{"compound": "Sb on Mo's site in amorphous MoN", "system": "mean over sites", "method": "PBEsol on r2SCAN geometries", "remark": "not checked against measurements; a learned potential made the glass; some hops differ from the host atom's; only 1 site gave a value; sites were chosen for an easy hop of the host's atom", "vacancy binding energy, E_b, with a neighbouring Mo vacancy (positive if attractive) [eV]": 1.41, "activation energy of the vacancy hop relative to that of Mo itself (difference in barriers minus vacancy binding) [eV]": -2.05}
{"compound": "Pt on Mo's site in amorphous MoN", "system": "mean over sites", "method": "PBEsol on r2SCAN geometries", "remark": "not checked against measurements; a learned potential made the glass; only 1 site gave a value; sites were chosen for an easy hop of the host's atom", "vacancy binding energy, E_b, with a neighbouring Mo vacancy (positive if attractive) [eV]": 1.02, "activation energy of the vacancy hop relative to that of Mo itself (difference in barriers minus vacancy binding) [eV]": -1.56}
{"compound": "substitutional Li on the Mo site in amorphous MoN", "system": "unweighted average over sites", "method": "PBEsol on r2SCAN geometries", "remark": "not checked against measurements; a learned potential made the glass; only 1 site gave a value; sites were chosen for an easy hop of the host's atom", "vacancy binding energy, E_b, with a neighbouring Mo vacancy (positive if attractive) [eV]": 0.06}
{"compound": "substitutional Re on the Mo site in amorphous MoN", "system": "unweighted average over sites", "method": "PBEsol on r2SCAN geometries", "remark": "not checked against measurements; a learned potential made the glass; only 1 site gave a value; sites were chosen for an easy hop of the host's atom", "vacancy binding energy, E_b, with a neighbouring Mo vacancy (positive if attractive) [eV]": 0.23, "activation energy of the vacancy hop relative to that of Mo itself (difference in barriers minus vacancy binding) [eV]": -0.15}